- CrSiO2F2 (space group Cmcm, #63): r²SCAN+rVV10 K_0 63 GPa
- V2LuB6 (space group P6/mmm, #191): DFT-r2SCAN formation energy per atom -0.79 eV per atom